compound & system & theory & remark & result \\
\hline
tetragonal P4mm PbTiO$_3$(001) ferroelectric capacitor with V(001) electrodes under short-circuit boundary conditions & 17 cation planes thick, ending in PbO, bcc V strained to fit the film, abrupt single-domain model & spin-polarized r²SCAN+rVV10 on geometries relaxed without spin & the same calculation in HSE06 missed its lab check; the electrode is strained by up to 7.9%; carriers spilled into the film in r2SCAN+rVV10, so barriers and fields reflect a pinned band edge, not the interface & n-type SBH (polarization away from the interface) -0.01 eV; E$_C$ − E$_F$ at the interface that the polarisation points towards 0.09 eV; p-type SBH (polarization away from the interface) 2.07 eV; φ$_{Bp}$ at the interface where P points from the film into the electrode 1.97 eV \\
Ni(CH2CHCH2)Cp adsorbed on Ni/Si-terminated NiSi(111) precovered with 13.0 Si per nm² & 1.16 nm² cell & r²SCAN+rVV10//rev-vdW-DF2 & the same calculation in rev-vdW-DF2 missed its lab check on clean surfaces & formation energy (against Ni(CH2CHCH2)Cp(g)) -0.60 eV \\
α-cristobalite SiO$_2$(101) with 4.9 single Si-OH groups per nm² & reaction O-MoCl4* + H2 → O-MoHCl3* + HCl (co-reactant's ligand exchange; following O-H* + MoCl5 → O-MoCl4* + HCl; the grafted Mo is bonded to one O of the surface), 1.63 nm² cell & HSE06-D3(BJ)//r²SCAN+rVV10 & r2SCAN+rVV10 missed its lab check on barriers & ΔE‡ (from the adsorbed state) 1.01 eV; ΔE$_{TS}$ with reactants at infinite separation as reference 0.92 eV; barrier for the back reaction of the adsorbed products 0.50 eV; overall kinetic barrier for reaction and desorption (largest cumulative climb between any state and a later one) 1.01 eV \\
perovskite-type SrTiO$_3$/LaAlO$_3$ superlattice with (001) interfaces & 2 and 2 cation planes in turn, stress-free, space group P4bm, pseudocubic axes a ≤ b, single domain at 0 K and fixed strain & DFT (LDA) & the same calculation in r2SCAN+rVV10 missed its lab check; omits the quantum motion that keeps real SrTiO3 non-polar & average static permittivity ⟨ε$_s$⟩ 50.8; static dielectric constant along the stacking direction 30.2; static dielectric tensor component ε$_{aa}$ 61.1; zero-frequency dielectric constant for E ∥ b 61.1; static ε$_r$ along c 30.2 \\